compound & symmetry & functional & mean distance from the Pt site to its 9 nearest neighbours [Å] \\
\hline
Sr$_{4}$Ni$_{3}$PtIn$_{4}$ & #6 & r²SCAN & 3.038 \\